* ZrMoS4 (P-6m2), bromine dopant on a sulfur site (next to 3 Mo), sublattice concentration 1/16: LAK (remark: doubtful: it includes the strain energy of another functional's geometry) substitution energy E_sub 0.67 eV
* In2GaAlO6 (P-6m2), lead dopant on an indium site, sublattice concentration 1/6: PET-OMat-S (machine-learned potential) substitution energy E_sub 2.43 eV